When CuAu-type InGaAs$_{2}$ (under biaxial strain of -0.75% in the (001) plane) is calculated with r²SCAN, the calculated bandgap is 0.32 eV. Experimentally, Ga0.5In0.5As (alloy, F-43m) has a band gap of 0.72 eV (polycrystal, 300 K, direct, n = 5e16 to 2.5e18 cm-3, photoconductivity).

When Li2TaNbO6 (space group R-3) is calculated with GW (G0W0@PBE), the calculated bandgap is 4.16 eV.

We ran HSE06@PBE on In2PAs (space group P-4m2) and found that its calculated bandgap is 0.77 eV.

We ran r²SCAN on Li$_{2}$ClBr (space group P3m1) and found that its calculated bandgap is 5.81 eV.

When Na$_{2}$CuCl$_{3}$ (space group P-3m1) (P = 12 GPa) is calculated with HSE06+D3(BJ), the calculated bandgap is 4.61 eV.

We ran HSEsol on NaBa$_{4}$Sb$_{3}$O (space group I4/mcm) and found that its calculated bandgap is 1.12 eV.

We ran HSE06 on SnSi4C5 (space group P3m1) (-1% uniaxial strain along [1-100]) and found that its calculated bandgap is 1.40 eV.

We ran HSE06 on AuSbV$_{2}$O$_{7}$ (space group C2) and found that its calculated bandgap is 2.81 eV.

When Zn$_{2}$Al$_{2}$O$_{5}$ (space group P6$_{3}$/mmc) (under biaxial strain of -1% in the (10-10) plane) is calculated with LDA, the calculated bandgap is 2.32 eV.

When In$_{3}$B$_{5}$N$_{8}$ (space group Pmm2) is calculated with PBE0@PBE, the calculated bandgap is 2.23 eV.

We ran HSE06 on HfPtS4 (space group P2/m) (+1.2% biaxial strain in the (100) plane) and found that its calculated bandgap is 1.37 eV.

We ran HSEsol on Rb$_{2}$ClBr (space group P4mm) and found that its calculated bandgap is 5.10 eV.

We ran HSE06 on NaLaZr$_{2}$O$_{6}$ (space group Fm-3m) and found that its calculated bandgap is 4.37 eV.

We ran HSE06@PBE on GaAl$_{2}$InO$_{6}$ (space group R3) (+2.25% shear deformation between [1-100] and [0001]) and found that its calculated bandgap is 4.92 eV.

We ran r²SCAN on Y$_{2}$MnFeO$_{6}$ (space group Fm-3m) (at the lattice parameters of La$_{2}$MnFeO$_{6}$) and found that its calculated bandgap is 0.00 eV.

We ran PW91 on NbMoGa$_{10}$ (space group R-3) and found that its calculated bandgap is 0.00 eV.